an independent-particle absorption spectrum (r2SCAN, shifted to HSE06's gap) run on Zn₈Si₁₈O₄₁(BO₃)₂ in C2, monoclinic, gap: HSE06, wavelength: 355, thickness: 500 finished: calculated offset of the absorption edge above Eg = 0.10 eV, n(355 nm) = 1.56, birefringence Δn at 355 nm = 0.014
r²SCAN run on MgGa₂GeN₄ in Cmc2₁, orthorhombic finished: r2SCAN high-frequency relative permittivity = 5.09
derived from displacements and Berry phases for the dielectric response (r2SCAN+U) run on orthorhombic perovskite LaVO₃ finished: mean polar phonon frequency = 196 1/cm
HSE06 run on Sr₃TeO₆ in P2₁/c, monoclinic, temperature: 300 finished: component of the lattice thermal conductivity tensor along c at 300 K (DFT-HSE06, BTE) = 2.16 W/m·K
r2SCAN+rVV10 run on TiNb₂Sb in P4₂/mmc, tetragonal finished: compression modulus = 165 GPa
r²SCAN run on Ta₉Fe₁₁Sb₁₀ in P4̄m2, tetragonal finished: compression modulus = 183 GPa
r2SCAN+rVV10 run on In₁₆O₁₉F₅ in P1, triclinic finished: calculated density = 6.74 g/cm3, decomposition energy ΔEd (compound minus competing phases) = 134 meV per atom, E_coh per atom = 4.39 eV atom⁻¹, electronic DOS g(EF) = 0.11 per eV per atom
strained cells' levels (r2SCAN, without spin-orbit coupling) run on WO₃ in P2₁/c, monoclinic, temperature: 900, bands: hse06, carriers: electrons, doping: 19 finished: conduction-band deformation potential = 5.4 eV